Computed values

- α-cristobalite SiO2(101) with 4.9 single silanols per nm², loss peak (mostly the O-H stretch of OH bonded to Hf; the lower in wavenumber of 2 such) in the infrared difference spectrum (after less before, reacting groups only, field normal to the surface, 20 cm-1 line width) of the step Hf-O-H* + SiH(NMe2)3 → Hf-O-SiH(NMe2)2* + HNMe2 (earlier: HfCl4 binds at O-H and loses Cl as HCl, then H2O replaces the grafted group's Cl with OH, releasing HCl (three times)), 1.6 nm² cell: r2SCAN+rVV10 (remark: such values missed their lab check in r2SCAN+rVV10; the product may have lower forms) harmonic frequency 3805 cm^-1